Computed values

PBEsol run on MgNa₂SiTe₄ in I-42m finished: elastic constant C13 = 13.18 GPa, elastic constant C33 = 63.38 GPa, elastic constant C44 = 9.62 GPa, Poisson's ratio (Hill average) = 0.330